Computed values

According to r²SCAN+rVV10, amorphous Hf73Zr27 oxynitride with 9% N (remark: a learned potential made the glass) has a density ρ of 8.660 g cm⁻³, a Young's modulus of elasticity of 163 GPa, an average cation coordination number of 6.44, a mean bond distance of 2.122 Å and an energy of formation ΔEf of -3.52 eV per atom.

At the r²SCAN with HSE06's shift level, a-Te-S-Ga-Sn (32 at.% S, 10 at.% Ga and 8 at.% Sn, balance Te) (remark: a learned potential made the glass) shows a refractive index at 1550 nm of 3.958.

At the r²SCAN level, amorphous silicon aluminum oxide (Si0.82Al0.18O1.91) (remark: a learned potential made the glass) shows a per-atom formation energy of -2.929 eV per atom.

According to r²SCAN, amorphous In50Mg30Zn20 oxide (remark: a learned potential made the glass) has an εs of 14.3.